First-principles data

At the r2SCAN + spin-orbit coupling level, electrons as charge carriers in Cu2Se3SnTeZn (Cm, No. 8) (remark: The undoped crystal's own electrons and holes change the coefficient by 10 μV/K or more up to 10¹⁹ per cm³ at 300 K, up to 10¹⁹ at 600 K and up to 10²⁰ at 900 K, and the second set's often at heavier doping and lower temperature too. Those values hang on the overlap, and on giving electrons and holes the same relaxation time. r2SCAN can close a real gap. HSE06 gives these bands a gap of 0.48 eV) shows a peak relaxation-time-normalized power factor at 300 K with S at least 100 μV K⁻¹ in absolute value of 2.5 ×10¹⁰ W/(m K² s), a peak relaxation-time-normalized power factor at 600 K with S at least 100 μV K⁻¹ in absolute value of 10 ×10¹⁰ W/(m K² s) and a peak relaxation-time-normalized power factor at 900 K with S at least 100 μV K⁻¹ in absolute value of 20 ×10¹⁰ W/(m K² s).